Calculated properties

crystal; system; method; remark; result
Si-rich hydrogenated amorphous silicon nitride (a-SiN:H, 13 at.% H, Si52N56H16 supercell); reaction Si-Si + HCl → Si-Cl + H-Si of one molecule with one Si-Si bond, at one 2.43 Å bond picked for a low transition state, with the attacked Si bonded to 3 N and 1 Si, and the leaving Si to 1 H, 2 N and 1 Si at angles of 106°, 110° and 117° to the bond, at the transition state; r²SCAN+rVV10; "the glass is a bond-switching model; the highest of 2 saddles; the attacked bond doesn't fully break; a higher saddle may lie on the way"; "magnitude of the imaginary frequency with all other glass atoms fixed 831 cm^-1; distance d between the Si at the site of attack and the leaving Si 2.71 Å; distance of the molecule's chlorine atom from the attacked silicon atom 3.55 Å; separation between the incoming molecule's Cl and the transferred H 1.74 Å; distance of the transferred hydrogen atom from the leaving silicon atom 1.85 Å"
a-LaAlO3; reaction Al-O + CH3OH → Al-OCH3 + H-O of one molecule with one Al-O bond, at one 1.75 Å bond picked as typical, with the attacked Al bonded to 4 O, and the leaving O to 2 Al and 2 La at angles of 85°, 121° and 126° to the bond, at the transition state; r²SCAN+rVV10; "a learned potential made the glass; other bonds change too; the attacked bond doesn't fully break; a higher saddle may lie on the way"; "magnitude of the imaginary frequency with all other glass atoms fixed 151 cm^-1; r(Al_attacked–O_leaving) 1.83 Å; distance of the molecule's oxygen atom from the attacked aluminum atom 2.18 Å; separation between the incoming molecule's O and the transferred H 1.98 Å; distance of the transferred hydrogen atom from the leaving oxygen atom 0.97 Å"